DFT results

With DFT-PBEsol, we obtain for YAlO₃ (P3m1, trigonal) a bulk modulus B_0 of 102 GPa. In the lab, YAlO3 (Pnma) shows a bulk modulus of 200.4 GPa.
Calculations on tetragonal MgH₂ with DFT-PBEsol yield a bulk modulus B_0 of 52 GPa. Experimentally, it has a bulk modulus of 45 GPa (TiO2 type).
With DFT-PBEsol, we obtain for B2 AlRh (Pm-3m, cubic) (P = 6 GPa) a bulk modulus B_0 of 240 GPa.
With DFT-PBEsol, we obtain for ordered Mg₀.₅Zn₀.₅Se (R-3m, rhombohedral) (+1% biaxial strain parallel to (0001)) a bulk modulus B_0 of 69 GPa.
Calculations on zinc-blende ZnSe (F-43m) (at 3 GPa) with DFT-PBEsol yield a bulk modulus B_0 of 79 GPa. Measurements on ZnSe (zincblende, F-43m) at ambient pressure find a bulk modulus of 62 GPa (ultrasonic).
Calculations on CaTa2O6 (P-31m) with PET-OMAD-S (machine-learned potential) yield a bulk modulus B_0 of 109 GPa.
With DFT-PBEsol, we obtain for C15 Ir₂Ca (Fd-3m, cubic) a bulk modulus B_0 of 186 GPa.
Calculations on ordered In₀.₅Ga₀.₅Sb (P4/mmm, tetragonal) with DFT-PBE yield a bulk modulus B_0 of 50 GPa.
Calculations on NbHfN (P3m1, trigonal) with DFT-PBEsol yield a bulk modulus B_0 of 226 GPa.
With PET-OMAD-S (machine-learned potential), we obtain for InGaSbP3 (P3m1) a bulk modulus B_0 of 52 GPa.
With DFT-PBEsol, we obtain for B1 TiC a bulk modulus B_0 of 267 GPa. In the lab, it shows a bulk modulus of 242 GPa (cubic, polycrystal, 293 K).
Calculations on dhcp Au with DFT-PBEsol yield a bulk modulus B_0 of 177 GPa. In experiments on Au (Fm-3m), the bulk modulus is 165 GPa.